compound, symmetry, case, functional, calculated widest band gap in the vicinity of the Fermi level [eV], calculated E_gap (HOMO-LUMO) [eV]
CuAu-ordered GaAlAs2, P-4m2, -, DFT-LDA, 0.747, 0.747
monoclinic Cd4 Se1 Te7 Zn4, Pm, "Al_Zn center (site 2 of 4), 12.5% Al", DFT (PBE), 0.588, 0.000